When a neutral vanadium vacancy in tetragonal HfV2WO10 (No. 75) (supercell of 28 atoms) is calculated with r²SCAN, the M_tot per cell is 1 μ_B and the maximum spin magnetic moment on a single atom is 0.192 μ_B.
We ran r²SCAN on the (100) monoclinic Pt2AuAg8 surface (No. 12) (14.0 Å thin film) (remark: doubtful) and found that its density of states N(E) averaged over approximately E_F ± 0.2 eV is 0.330 states/eV per atom.
We ran PET-OMat-S (machine-learned potential) on a neutral Au-on-Ru antisite defect in orthorhombic La5Ru2Au (No. 69) (32-site supercell, all Δμ = 0 relative to the elemental phases) and found that its E_f is -0.87 eV.
When monoclinic Li3Al2GaS6 (No. 8) is calculated with SevenNet-l3i5 (machine-learned potential), the formation energy per atom is -1.09 eV atom⁻¹.
We ran GGA-PBEsol on a neutral Sb vacancy in cubic ThCoSb (No. 216) (supercell of 48 atoms) (remark: doubtful: the moment doesn't fit the electron count, so bands are partly filled on this k-mesh) and found that its calculated HOMO-LUMO energy gap ΔE_HL is 0.000 eV.
When the (10-10) rhombohedral LaPdAg2In4 surface (No. 166) (5.4 Å thin film) is calculated with GGA-PBEsol, the work function is 3.87 eV.
We ran r²SCAN on the (100) monoclinic NiCu5 surface (No. 12) (7.5 Å thin film) and found that its density of states N(E) averaged over approximately E_F ± 0.2 eV is 0.457 states/eV per atom.
When a neutral S self-interstitial in trigonal Hf2Zr2S5Se3 (No. 156) (36-site supercell, all Δμ = 0 relative to the elemental phases) is calculated with r²SCAN+D3(BJ), the E_f is 1.10 eV.
We ran GGA-PBEsol on a (11-20) film of YIr2O6 (about 10 Å thick (on the ordered crystal's own axes), with C for the outermost O) and found that its work function is 5.40 eV.
When a neutral Pt-on-B antisite defect in triclinic Sr2CaPt6PdB2 (No. 2) (supercell of 36 atoms) is calculated with GGA-PBEsol, the density of states N(E) averaged over approximately E_F ± 0.4 eV is 0.378 states/eV per atom.
When the (10-10) rhombohedral CaHfN2 surface (No. 166) (9.4 Å thin film) is calculated with WC, the work function is 3.33 eV.
When Sc substituting for La in La2Y2Zr3O12 (R-3) (1 in 4) is calculated with optB88-vdW (remark: doubtful: it includes the strain energy of another functional's geometry), the substitution energy is 0.49 eV.
We ran HSE on Tl substituting for Hg in monoclinic Ag2HgSnS2Te2 (No. 5) (1 out of 4) and found that its substitution energy is 0.49 eV.
When K substituting for Ba in Ba2NiO4 (I4/mmm) (25% K) is calculated with r²SCAN, the density of states N(E) averaged over approximately E_F ± 0.4 eV is 0.728 states/eV per atom, the spin polarization ratio near the Fermi energy is -56.73 %, the M_tot per cell is 2.718 μ_B and the maximum spin magnetic moment on a single atom is 0.781 μ_B.
When the (110) tetragonal La4YSe5 surface (No. 139) (6.0 Å thin film) is calculated with vdW-DF2, the density of states N(E) averaged over approximately E_F ± 0.2 eV is 0.521 states/eV per atom.
We ran r²SCAN on the (110) tetragonal MgRh3In2 surface (No. 123) (9.0 Å thin film) and found that its work function is 4.43 eV.